Computed values

Formula; Symmetry; System; Method; Remark; Defect formation energy [eV]
Si5C3; P-43m, #215; neutral interstitial Si (Si_i), supercell of 32 atoms, under carbon-rich conditions; PET-OMat-S (machine-learned potential); -; 3.05
Fe2VN3; P3m1; neutral V vacancy, 24-atom cell, from the pure elements; PBEsol; doubtful; 2.91
GaAl3O6; R3; neutral O vacancy (site 1 of 2), 40-atom cell, from the pure elements; r2SCAN; -; 6.02
NbWS2Se2; -; neutral Se on the S site (Se_S) (next to 1 Nb and 2 W) in a sheet, 36-atom cell, chemical potentials of the pure elements; r2SCAN; doubtful: it includes the strain energy of another functional's geometry; 0.39
TiP2S6; Fdd2; neutral P-on-S antisite (site 2 of 3), 36-atom cell, from the pure elements; PET-OMat-S (machine-learned potential); -; 1.96
Ga5AlAs6; R3, #146; neutral Al on the As site (Al_As) (site 4 of 4), 24-atom cell, chemical potentials of the pure elements; PBE+D3(BJ); doubtful: it includes the strain energy of another functional's geometry; 2.68
Pt; Fm-3m, #225; neutral interstitial N (N_i), 27-atom cell, chemical potentials of the pure elements; SevenNet-0 (machine-learned potential); -; 1.88
HfZr3N4; P-1, #2; neutral vacancy on the N sublattice (V_N) (next to 2 Hf and 4 Zr), 32-atom cell, chemical potentials of the pure elements; TPSS; doubtful: it includes the strain energy of another functional's geometry; 3.38
Mg5ZnO6; Cmmm, #65; neutral vacancy on the Mg sublattice (V_Mg) (site 1 of 3), 24-atom cell, chemical potentials of the pure elements; SevenNet-l3i5 (machine-learned potential); -; 7.40
Cd4Zn2S5Se; P1, #1; neutral vacancy on the S sublattice (V_S) (site 3 of 5), 24-atom cell, chemical potentials of the pure elements; rev-vdW-DF2; doubtful: it includes the strain energy of another functional's geometry; 2.61
wurtzite MgTe; P63mc, #186; neutral vacancy on the Te sublattice (V_Te), supercell of 36 atoms, under tellurium-rich conditions; r2SCAN; -; 4.12
2H-SiC; P63mc; neutral Si vacancy, under +1.5% of biaxial strain in the (0001) plane, 36-atom cell, C-rich; PBE+D4; doubtful: it includes the strain energy of another functional's geometry; 7.10